First-principles data

According to DD-PBE0 on HSE06 geometries, Al on Ga's site next to Mn on Ga's site in wurtzite GaN in P63mc (charge 0, spin 2, about Cs symmetry, nucleus: Al with 4 N at 1.87 to 1.90 Å, part of the defect, 3.2 Å from the atom with the most spin) has a ²⁷Al quadrupolar coupling constant of 0.53 MHz and a N↑ − N↓ in the atom's Voronoi cell of 0.008 electrons. According to PBEsol on r2SCAN geometries, Co substituting for Ti at the I2 intrinsic stacking fault on (0001) in Ti in P6_3/mmc (remark: not checked against measurements; a lower structure may be missing; this method finds another magnetic state) has a segregation energy at the site closest to the fault plane (negative = bound) of 0.006 eV. At the r2SCAN on HSE06 geometries level, cadmium incorporated on the aluminum sublattice (Cd_Al) in sapphire (Al2O3) (charge +1, spin 1, about C3 symmetry, nucleus: O with 4 Al at 1.86 to 1.98 Å, 2.6 Å from the atom with the most spin, mean of 3 alike) (remark: in a test radical the isotropic part was over 25% off the all-electron value) shows a ¹⁷O isotropic hyperfine coupling constant of -3.51 MHz and an axial component of the ¹⁷O hyperfine tensor, (A∥ − A_iso)/2 of -3.71 MHz. According to CCSD(T)//ωB97X-D3(BJ), the gas-phase dissociative electron attachment e⁻ + Mo(MeCp)(NO) → Mo(MeCp)⁻ + NO (remark: not checked against measurements; some of this molecule's thresholds have a large triples correction; a ground state's spin is unsure; spin-contaminated) has an Eth (thermochemical, 0 K) of 2.56 eV. According to DD-PBE0 on HSE06 geometries, the silicon–niobium complex (Si_Hf–Nb_Hf) in baddeleyite-type HfO2 (charge -1, spin 1, about C1 symmetry, nucleus: Hf with 7 O at 2.05 to 2.27 Å, 3.46 Å from the atom with the most spin) (remark: hardly checked against measurements for such a metal; the isotropic part lacks core polarization) has an isotropic hyperfine coupling constant of ¹⁷⁷Hf of 5.37 MHz and an axial part (A∥ − A_iso)/2 of the ¹⁷⁷Hf hyperfine tensor of -0.15 MHz. According to r2SCAN+rVV10, Si(111):F (one F atop each top-layer Si atom) at an added F coverage of 3.5 per nm² (simulation cell with a 1.15 nm² cross-section parallel to the surface) (remark: a rebuilt layer, which a real surface needn't reach; from a provisional projection) has a mean F-Si ICOHP for added fluorine bonded to 1 Si of -8.73 eV and a mean ICOBI per F–Si bond, added F with 1 Si neighbors of 0.69. At the HSE06 on r2SCAN geometries level, an O atom (bonded to 1 In and 2 Zn; 3.90 Å from the defect) at interstitial H (charge -1; as a hydroxyl; nearest metals Zn at 2.3 Å, Zn at 2.4 Å, In at 2.4 Å, Zn at 2.5 Å and Ga at 3.3 Å) in amorphous phase of In-Ga-Zn-O with 2:1:2 cation stoichiometry (remark: such values missed their lab check; a learned potential made the glass; it may ionize in a larger cell; metals trap two of the electrons, and in HSE06 such forms are almost never as stable as charge +1) shows a ¹⁷O quadrupole coupling constant (C_Q) of 6.17 MHz. At the PBEsol on rescaled r2SCAN geometries level, a free-standing 0.71 nm thick (10-10) film of Ta2N in P-3m1 (8 atomic layers, both faces Ta-terminated and cut 0.89 Å above the next Ta layer) (remark: not checked against measurements) shows a per-atom excess energy E_exc vs. bulk (0 K, extra atoms vs. Ta metal) of 0.679 eV atom⁻¹ and an excess energy normalised by nominal surface area (T = 0 K, extra atoms referred to tantalum metal) of 2.91 J m-2.